Computed values

| formula | space group | system | theory | substitution energy [eV] |
|---|---|---|---|---|
| La2AgAl7 | P-4m2 | Sn substituting for Al (site 2 of 5), 1 in 28 | PET-MAD-S 1.6 (machine-learned potential) | 0.35 |